DFT results

[OFR2] TiNb2Ga2 (P4/mbm), Ta substituting for Ti, 1 in 6: density of states within about 0.4 eV of the Fermi level = 0.706 states/eV per atom
[vdW-DF2] YRhNiB2C (I-4m2, No. 119), neutral Rh_Ni center, pure-element reservoirs, 30-atom supercell (remark: doubtful: it includes the strain energy of another functional's geometry): defect formation energy = 0.5 eV
[LDA] InPb2I5 (Fmmm, No. 69), neutral V_I center (14-fold site), pure-element reservoirs, 32-atom supercell: defect formation energy = 2.5 eV
[PBEsol] Sn2Ge3S2Se3 (Cm, No. 8), (0 1 0) surface plane, 5.9 Å thin film: electron affinity = 4.1 eV
[r²SCAN] IrRh2CoAl4 (R-3m, No. 166), (11-20) surface plane, 4.2 Å thin film: surface energy = 2.2 J/m²
[SevenNet-l3i5 (machine-learned potential)] CoNiAl6 (R3m, No. 160), neutral V_Al center (site 1 of 6), pure-element reservoirs, 32-atom supercell: defect formation energy = 0.5 eV
[PBEsol] Ti3Ge (Pm-3n, No. 223), neutral V_Ge center, 32-atom supercell, Ge-rich conditions: defect formation energy = 4.4 eV
[r2SCAN+D3(BJ)] Mo3ReS6Te2 (Pmm2, No. 25), Cl_S center (site 2 of 3), 16.7% Cl-doped: lattice constant a = 3.217 Å, lattice constant b = 12.93 Å, lattice constant c = 5.735 Å, mean distance from the doped site to its 3 nearest neighbours = 2.549 Å, change in volume per atom = 1.138 %